Computed values

We ran rVV10 on a 2D sheet of Bi2Sb4STe8 (space group Cm, No. 8) (thickness of 2 layers) and found that its ionisation energy is 5.12 eV.
When the (100) surface of RbCuO2 (space group Cmcm) (4.9 Å film) is calculated with vdW-DF3-opt2, the ionisation energy is 3.15 eV.